Computed values

[TASK] defect complex V_O + 2 H near the heterointerface of an amorphous La₂O₃ film on amorphous HfO₂, 0.5 Å into the amorphous HfO2 from interface 1 (remark: one site in one model; the passivant doesn't stay bonded at the defect; includes a wider rearrangement of the stack; its depth differs with its charge; the same calculation in HSE06 missed its lab check): transition level above valence band of amorphous La2O3 (+4/+2) = 1.72 eV